First-principles data

When a top Sn atom (originally bonded to 5 O and 1 F) carrying 3 tfac (the surface has 3 F fewer; tfac = trifluoroacetylacetonate) on rutile-structured SnO2(110) after surface fluorination to 9.3 F/nm² (1.29 nm² surface cell) is calculated with r2SCAN+rVV10 (remark: a state may be metastable; crowded by its periodic images; sensitive to the slab's thickness), the q_Bader(Sn) is 2.65 e, the net Bader charge of all ligands is -1.84 e, the outward displacement of the Sn atom is 2.41 Å, the minimum Sn-surface bond length is 2.04 Å and the residual coordination number of the Sn atom to the surface is 1.